[WC] L12 Ni₃Ge in Pm-3m, No. 221, [111] axis strained uniaxially by -0.8%: density of states N(E) averaged over approximately EF ± 0.2 eV = 0.590 states/eV per atom, average vF = 1.448 10⁵ m/s
[DFT (r2SCAN)] Ge₂SSe in R-3m, No. 166: density = 5.107 g/cm^3, average nearest-neighbor distance ⟨dNN⟩ = 2.734 Å, a = 3.893 Å, lattice parameter c = 19.05 Å, average distance from the Ge site to its 6 nearest neighbors = 2.752 Å
[HSEsol] Mg₂Zn₂STe₃ in Pmm2, No. 25, [100] axis strained uniaxially by +1%: theoretical min. direct gap = 2.027 eV
[DFT-PBEsol] CsKAs₂O₄ in C2, No. 5: theoretical VBM–CBM gap = 2.72 eV
[hybrid DFT (HSE06)] CaMgAu₂Sn in I-4m2, No. 119: ΔHf = -0.56 eV/atom
[Stillinger-Weber (force field)] Cd₅HgSe₄Te₂ in P3m1, No. 156 (remark: without LO-TO splitting): highest phonon wavenumber at q = 0 (without LO–TO splitting) = 250 cm-1
[PBEsol+DMFT] diniobium carbide in P-3m1, No. 164: maximum long-time d-shell magnetic moment in the paramagnetic phase = 0.000 μB, largest instantaneous d-shell moment m_inst = 1.681 μB, quasiparticle mass renormalisation = 1.078
[DFT (LDA)] BaMgPt₂Zn in I-4m2, No. 119: density of states N(E) averaged over approximately EF ± 0.2 eV = 0.349 states/eV per atom
[TM] Be3ZnS2Se2 in R3m, -4.5% biaxial strain in the (0001) plane: E_strained − E_unstrained = 41.22 meV atom⁻¹, half-trace of the in-plane stress tensor (compression negative) = -9.348 GPa
[DFT (r2SCAN)] V₂CrFe in Fm-3m, No. 225: V/N = 11.8 Å³ per atom
[hybrid DFT (HSE06)] AlPO4 in F-43m, on the lattice of AlVO4: lowest optical-branch frequency at the BZ center (negative for an imaginary mode) = 191.2 cm-1
[DFT-PBEsol] KSePS in Cc, No. 9, fixed KSeAsS cell: average nearest-neighbor distance ⟨dNN⟩ = 2.384 Å, first-shell ⟨d⟩ at the P site = 2.049 Å
[DFT (r2SCAN)] NaTlAu₂Te₂ in P-3m1, No. 164: a = 4.677 Å, lattice parameter c = 8.999 Å, density = 8.538 g/cm^3, average nearest-neighbor distance ⟨dNN⟩ = 2.964 Å
[HSEsol] BaZn2Bi2 in Fmmm: V/N = 27.5 Å³ per atom
[GFN1-xTB (tight binding)] AgCu₂I₄ in P-42m, No. 111: second-order elastic constant C33 = 25.54 GPa, second-order elastic constant C44 = 10.02 GPa, Hill-averaged Poisson ratio = 0.321, longitudinal wave velocity of the polycrystalline aggregate = 2.488 km s⁻¹, vt (polycrystal) = 1.276 km s⁻¹, Debye temperature from elastic constants = 132.5 K
[DFT (r2SCAN)] Sr₄Te₃ in R-3m, No. 166, +2% axial strain along [11-20] at fixed cross-section: average nearest-neighbor distance ⟨dNN⟩ = 3.342 Å, min. Te–1NN distance = 3.334 Å, d_max from Te to its first coordination shell = 3.371 Å
[rVV10] CdI2-type SiS2 in P-3m1, +1% uniaxial strain along [11-20], other dimensions held: lowest optical-branch frequency at the BZ center (negative for an imaginary mode) = 219.4 cm-1
[DFT-PBEsol] Li2BaTiO4 in I-42m, +1.5% uniaxial strain along [001], other dimensions held (remark: without LO-TO splitting): highest phonon wavenumber at q = 0 (without LO–TO splitting) = 711 cm-1
[PET-OMat-S (machine-learned potential)] CaIn₂SnO₆ in R3, No. 146, P = 9 GPa: lowest optical-branch frequency at the BZ center (negative for an imaginary mode) = 132.4 cm-1
[r2SCAN+D3(BJ)] Mo₃S₄SeTe in Cm, No. 8: mean nearest-neighbour (NN) distance of molybdenum for a coordination number of 6 = 2.476 Å
[hybrid DFT (HSE06)] w-boron nitride in P6₃mc, No. 186 (remark: doubtful: it includes the strain energy of another functional's geometry): ΔHf = -1.27 eV/atom; vs experimental value: formation enthalpy = -262 kJ/mol (w-BN (wurtzitic), 298 K, derived from measured w-BN to h-BN transformation enthalpy, differential scanning calorimetry)
[DFT-PBEsol] Cd₃MgS₂Se₂ in P3m1, No. 156: second-order elastic constant C13 = 40.01 GPa, second-order elastic constant C33 = 85.08 GPa, second-order elastic constant C44 = 13.44 GPa, Hill-averaged Poisson ratio = 0.369, longitudinal wave velocity of the polycrystalline aggregate = 4.026 km s⁻¹, vt (polycrystal) = 1.835 km s⁻¹
[r2SCAN+D3(BJ)-ATM] ScInOSe2 in P4/nmm: density of states N(E) averaged over approximately EF ± 0.2 eV = 0.277 states/eV per atom
[HSE03] Ni₈Sn in I4/mmm, No. 139, biaxial ε∥ = +3%, (001) plane (remark: doubtful: the cell isn't fully relaxed): density of states N(E) averaged over approximately EF ± 0.2 eV = 0.340 states/eV per atom, spin polarisation near the Fermi level = -23.03 %, maximum site-projected spin moment = 0.864 μB, E_strained − E_unstrained = 5.444 meV atom⁻¹, half-trace of the in-plane stress tensor (compression negative) = 0.964 GPa
[PBEsol+DMFT] L12 TaRh₃ in Pm-3m, No. 221, [110] axis strained uniaxially by -2.4%: maximum long-time d-shell magnetic moment in the paramagnetic phase = 0.058 μB, largest instantaneous d-shell moment m_inst = 1.262 μB, quasiparticle mass renormalisation = 1.129
[DFT (r2SCAN)] NaLiTa2S4 in P-3m1: a = 3.369 Å, lattice parameter c = 13.53 Å, density = 6.492 g/cm^3, average nearest-neighbor distance ⟨dNN⟩ = 2.538 Å
[DFT (r2SCAN)] SnPtGe in F-43m, No. 216, fixed SnCoGe cell: average nearest-neighbor distance ⟨dNN⟩ = 2.551 Å, average distance from the Pt site to its 8 nearest neighbors = 2.551 Å
[DFT-PBEsol] InAl₄Sb₅ in Imm2, No. 44, biaxial ε∥ = +1.5%, (001) plane (remark: doubtful): average high-frequency dielectric constant = 13.05, isotropically averaged refractive index n(λ → ∞) = 3.612
[DFT (r2SCAN)] In2SnTe5 in P1: V/N = 40.5 Å³ per atom
[DFT (r2SCAN)] Sc₉HfZr₂ in Immm, No. 71: density of states N(E) averaged over approximately EF ± 0.4 eV = 1.492 states/eV per atom, largest normal-mode wavenumber at the simulation cell's Brillouin-zone center = 207.9 cm-1, mixing enthalpy with respect to I4/mmm Sc₃Zr and I4/mmm Sc₃Hf = 0.413 meV atom⁻¹
[DFT (LDA)] Y2S3 in C2/c: ΔHf = -2.26 eV/atom; vs experimental value: Y2S3 (P21/m): formation enthalpy = -1180 kJ/mol (298 K)
[DFT (r2SCAN)] CsRb₂GaF₆ in P-1, No. 2: theoretical VBM–CBM gap = 6.64 eV